Calculated properties

r2SCAN+rVV10 predicts that rhombohedral CsGeBr3 (R3m) has a magnitude of C$_{Q}$(Ge) of 14.9 MHz, a highest Ge NQR frequency of 2.48 MHz, a V$_{zz}$(Br) of 28.8 ×10²¹ V/m², an asymmetry parameter of the electric field gradient at Br of 0.01, a magnitude of C$_{Q}$(Br) of 215 MHz and a highest Br NQR frequency of 107 MHz.
r2SCAN predicts that Cu$_{2}$NiSbS$_{4}$ (No. 121) has a magnitude of C$_{Q}$(Ni) of 28.1 MHz, a highest Ni NQR frequency of 14.1 MHz, a V$_{zz}$(Sb) of -1.98 ×10²¹ V/m², an asymmetry parameter of the electric field gradient at Sb of 0.12, a magnitude of C$_{Q}$(Sb) of 26.0 MHz and a highest Sb NQR frequency of 7.78 MHz.
r2SCAN+U predicts that InGeWO$_{6}$ (No. 102) has a magnitude of C$_{Q}$(Ge) of 21.7 MHz, a highest Ge NQR frequency of 3.40 MHz, a V$_{zz}$(W) of -16.9 ×10²¹ V/m² and an asymmetry parameter of the electric field gradient at W of 0.66.
r2SCAN+rVV10 gives KNaHfBr$_{6}$ (No. 163) a magnitude of C$_{Q}$(Na) of 0.428 MHz, a highest Na NQR frequency of 0.214 MHz, a V$_{zz}$(Hf) of -1.30 ×10²¹ V/m², an asymmetry parameter of the electric field gradient at Hf of 0.00, a magnitude of C$_{Q}$(Hf) of 106 MHz and a highest Hf NQR frequency of 22.7 MHz.
r2SCAN predicts that CrMnFe (No. 164) has a magnitude of C$_{Q}$(Mn) of 10.1 MHz, a highest Mn NQR frequency of 3.04 MHz, a V$_{zz}$(Fe) of 2.69 ×10²¹ V/m² and an asymmetry parameter of the electric field gradient at Fe of 0.00.
r2SCAN predicts that BaNiZn$_{11}$ (No. 12) has a magnitude of C$_{Q}$(Ni) of 6.45 MHz and a highest Ni NQR frequency of 3.22 MHz.
r2SCAN predicts that BaMg$_{9}$In$_{2}$ (No. 141) has a magnitude of C$_{Q}$(In) of 94.8 MHz and a highest In NQR frequency of 15.5 MHz.
r2SCAN+rVV10 gives Mn$_{2}$Ga$_{2}$S$_{5}$ (No. 164) a magnitude of C$_{Q}$(Ga) of 26.3 MHz and a highest Ga NQR frequency of 13.1 MHz.
r2SCAN predicts that Mg$_{2}$TiIr$_{2}$ (No. 65) has a magnitude of C$_{Q}$(Ti) of 2.81 MHz and a highest Ti NQR frequency of 0.586 MHz.
r2SCAN+rVV10 predicts that C$_{8}$H$_{14}$Br$_{2}$N$_{2}$O$_{2}$ (No. 14) has a magnitude of C$_{Q}$(N) of 3.10 MHz, a highest N NQR frequency of 2.66 MHz, a V$_{zz}$(Br) of 75.6 ×10²¹ V/m², an asymmetry parameter of the electric field gradient at Br of 0.03, a magnitude of C$_{Q}$(Br) of 564 MHz and a highest Br NQR frequency of 282 MHz.
r2SCAN predicts that Ca$_{2}$La$_{2}$Pd$_{3}$ (No. 166) has a magnitude of C$_{Q}$(La) of 38.5 MHz and a highest La NQR frequency of 8.25 MHz.
r2SCAN gives CuC$_{2}$N$_{8}$·H$_{2}$O (No. 15) a magnitude of C$_{Q}$(H) of 0.271 MHz and a highest H NQR frequency of 0.210 MHz.
r2SCAN gives Ni$_{9}$AlGe$_{2}$ (No. 123) a magnitude of C$_{Q}$(Ge) of 1.73 MHz and a highest Ge NQR frequency of 0.288 MHz.
r2SCAN predicts that YbNi$_{4}$As$_{2}$ (No. 136) has a magnitude of C$_{Q}$(As) of 45.6 MHz and a highest As NQR frequency of 24.6 MHz.
r2SCAN predicts that La$_{4}$Co$_{2}$Pd (No. 122) has a magnitude of C$_{Q}$(Co) of 84.6 MHz, a highest Co NQR frequency of 16.5 MHz, a V$_{zz}$(Pd) of -9.69 ×10²¹ V/m², an asymmetry parameter of the electric field gradient at Pd of 0.00, a magnitude of C$_{Q}$(Pd) of 155 MHz and a highest Pd NQR frequency of 46.4 MHz.
r2SCAN+U gives ZnNiGeO4 (P4122) a magnitude of C$_{Q}$(Ni) of 1.67 MHz, a highest Ni NQR frequency of 0.868 MHz, a V$_{zz}$(Ge) of 2.10 ×10²¹ V/m², an asymmetry parameter of the electric field gradient at Ge of 0.68, a magnitude of C$_{Q}$(Ge) of 9.94 MHz and a highest Ge NQR frequency of 1.59 MHz.
r2SCAN gives NaMg$_{3}$AlMo$_{5}$O$_{20}$ (No. 2) a magnitude of C$_{Q}$(Al) of 4.50 MHz and a highest Al NQR frequency of 1.24 MHz.
r2SCAN gives Ca$_{2}$RuGa$_{6}$ (No. 164) a magnitude of C$_{Q}$(Ru) of 16.6 MHz, a highest Ru NQR frequency of 4.97 MHz, a V$_{zz}$(Ga) of -7.38 ×10²¹ V/m², an asymmetry parameter of the electric field gradient at Ga of 0.01, a magnitude of C$_{Q}$(Ga) of 30.5 MHz and a highest Ga NQR frequency of 15.3 MHz.
r2SCAN predicts that Nb2Mo2C3 (C2/m) has a magnitude of C$_{Q}$(Mo) of 3.77 MHz and a highest Mo NQR frequency of 1.13 MHz.
r2SCAN predicts that YAg$_{2}$Ga (No. 194) has a magnitude of C$_{Q}$(Ga) of 32.1 MHz and a highest Ga NQR frequency of 16.1 MHz.
r2SCAN+rVV10 gives Ba$_{8}$Pd$_{2}$Cu (No. 12) a magnitude of C$_{Q}$(Cu) of 24.0 MHz and a highest Cu NQR frequency of 12.1 MHz.
r2SCAN gives La$_{2}$ZrNi$_{9}$ (No. 166) a magnitude of C$_{Q}$(Zr) of 43.7 MHz and a highest Zr NQR frequency of 13.1 MHz.
r2SCAN predicts that ordered Y$_{2}$CTe$_{0.5}$S$_{0.5}$ (No. 187) has a magnitude of C$_{Q}$(S) of 1.68 MHz and a highest S NQR frequency of 0.842 MHz.
r2SCAN gives Sc$_{2}$CrRh$_{9}$ (No. 123) a magnitude of C$_{Q}$(Cr) of 1.50 MHz and a highest Cr NQR frequency of 0.750 MHz.
r2SCAN gives La$_{2}$Pd$_{2}$In (No. 65) a magnitude of C$_{Q}$(Pd) of 248 MHz, a highest Pd NQR frequency of 66.5 MHz, a V$_{zz}$(In) of -12.1 ×10²¹ V/m², an asymmetry parameter of the electric field gradient at In of 0.40, a magnitude of C$_{Q}$(In) of 226 MHz and a highest In NQR frequency of 37.2 MHz.
r2SCAN predicts that Li2ZnGeS4 (Pc) has a magnitude of C$_{Q}$(Ge) of 2.38 MHz and a highest Ge NQR frequency of 0.381 MHz.
r2SCAN predicts that Ta2NbFe8Ga (P3m1) has a magnitude of C$_{Q}$(Ga) of 0.819 MHz and a highest Ga NQR frequency of 0.409 MHz.
r2SCAN+rVV10 gives BaSr$_{2}$As (No. 160) a magnitude of C$_{Q}$(As) of 55.0 MHz and a highest As NQR frequency of 27.5 MHz.
r2SCAN predicts that Y$_{5}$CoIn$_{2}$ (No. 55) has a magnitude of C$_{Q}$(In) of 211 MHz and a highest In NQR frequency of 35.2 MHz.
r2SCAN predicts that La$_{2}$NiRh$_{3}$Sb$_{4}$ (No. 115) has a magnitude of C$_{Q}$(Ni) of 1.05 MHz and a highest Ni NQR frequency of 0.524 MHz.
r2SCAN predicts that NaZnF$_{4}$ (No. 14) has a magnitude of C$_{Q}$(Zn) of 11.9 MHz and a highest Zn NQR frequency of 3.53 MHz.
r2SCAN+rVV10 gives LiCa$_{3}$Bi$_{2}$H (No. 62) a magnitude of C$_{Q}$(H) of 0.0029 MHz and a highest H NQR frequency of 0.0028 MHz.